DFT results

Zr4Rh4SbAs3 (space group P-43m) by r²SCAN -> transverse sound velocity v_t of the polycrystalline aggregate 2.835 km s⁻¹, θ_D from the mean sound velocity 352.6 K
orthorhombic ZrTi5Co4Si6 (space group No. 38) by MACE-MPA-0 (machine-learned potential) -> transverse sound velocity v_t of the polycrystalline aggregate 3.971 km s⁻¹, θ_D from the mean sound velocity 547.7 K
Ti4MoWP4 (space group P4/m) by r²SCAN -> transverse sound velocity v_t of the polycrystalline aggregate 3.938 km s⁻¹, θ_D from the mean sound velocity 539.1 K
Ta2VIr3Rh3Co3 (space group P-1) by SevenNet-l3i5 (machine-learned potential) -> transverse sound velocity v_t of the polycrystalline aggregate 2.480 km s⁻¹, θ_D from the mean sound velocity 345.0 K
NbW2Pt2Si6 (space group Cm) by GGA-PBEsol -> transverse sound velocity v_t of the polycrystalline aggregate 2.640 km s⁻¹, θ_D from the mean sound velocity 363.1 K
orthorhombic Ta7NbPb (space group No. 44) by SevenNet-0 (machine-learned potential) -> transverse sound velocity v_t of the polycrystalline aggregate 1.216 km s⁻¹, θ_D from the mean sound velocity 155.1 K
monoclinic NiAg2CuIr3 (space group No. 8) by MACE-MPA-0 (machine-learned potential) -> transverse sound velocity v_t of the polycrystalline aggregate 2.052 km s⁻¹, θ_D from the mean sound velocity 282.5 K
tetragonal Mn4Al3Zn (space group No. 139) by MACE-MPA-0 (machine-learned potential) -> transverse sound velocity v_t of the polycrystalline aggregate 3.662 km s⁻¹, θ_D from the mean sound velocity 510.9 K
orthorhombic Ir2Pd2CoNi3Si4 (space group No. 42) by SevenNet-l3i5 (machine-learned potential) -> transverse sound velocity v_t of the polycrystalline aggregate 2.375 km s⁻¹, θ_D from the mean sound velocity 342.9 K
Ag3Au5Sn (space group Imm2) by PET-OMAD-S (machine-learned potential) -> transverse sound velocity v_t of the polycrystalline aggregate 1.194 km s⁻¹, θ_D from the mean sound velocity 155.5 K
monoclinic CaPbBi2As2O12 (space group No. 5) by MACE-MPA-0 (machine-learned potential) -> transverse sound velocity v_t of the polycrystalline aggregate 2.445 km s⁻¹, θ_D from the mean sound velocity 335.9 K
MgZnCd4S2Se4 (space group Cm) by PET-OMAD-S (machine-learned potential) -> transverse sound velocity v_t of the polycrystalline aggregate 1.843 km s⁻¹, θ_D from the mean sound velocity 209.7 K
orthorhombic Ir2Ni12CuAg (space group No. 65) by MACE-MPA-0 (machine-learned potential) -> transverse sound velocity v_t of the polycrystalline aggregate 2.800 km s⁻¹, θ_D from the mean sound velocity 408.4 K
orthorhombic Cs2CaCl2IBr (space group No. 63) by PET-OMAD-S (machine-learned potential) -> transverse sound velocity v_t of the polycrystalline aggregate 1.407 km s⁻¹, θ_D from the mean sound velocity 139.5 K
monoclinic Hg2Zn8S2Te3Se5 (space group No. 5) by Stillinger-Weber (force field) -> transverse sound velocity v_t of the polycrystalline aggregate 2.217 km s⁻¹, θ_D from the mean sound velocity 253.1 K
trigonal In3Al2GaAs3Sb3 (space group No. 157) by r²SCAN -> transverse sound velocity v_t of the polycrystalline aggregate 2.438 km s⁻¹, θ_D from the mean sound velocity 263.4 K